Calculated properties

* (010) FePdNi surface [Imm2], 7.0 Å thick film: DFT (PBEsol) surface energy per unit area 2.44 J/m²